Computed values

At the ωB97X-D3(BJ) level, the gas-phase reaction HfCl4 + cyclo[OSiH2OSiH2OSiH2] → Hf(OSiH2OSiH2OSiH2Cl)Cl3 (second reactant: a molecular model of a siloxane ring of three Si; surface modeled: silica) shows a Hf–Cl interatomic distance for the bond that reacts in the first reactant of 2.31 Å, a Mayer bond index for the Hf-Cl bond that reacts in the first reactant of 1.17, a Hirshfeld partial charge on the Hf atom of the first reactant of 0.66 e, a Si–O bond length (reacting bond, second reactant) of 1.64 Å, a Mayer bond order of the reacting Si-O bond in the second reactant of 1.11 and a Hirshfeld charge q(Si) at the reaction centre of the second reactant of 0.51 e.
According to ωB97X-D3(BJ), the transition structure for gas-phase silyl-group transfer between HfCl4 and Si2H6 to form Hf(SiH3)Cl3 and SiH3Cl (singlet path) has a Hf···Cl separation in the bond undergoing cleavage of 2.62 Å, a Mayer bond order for the Hf-Cl bond being cleaved of 0.45, a breaking Si-Si bond distance of 2.65 Å, a Mayer bond-order index for the dissociating Si-Si bond of 0.51, a length of the developing hafnium–silicon bond of 2.76 Å and a Mayer's bond order for the nascent hafnium-silicon bond of 0.55.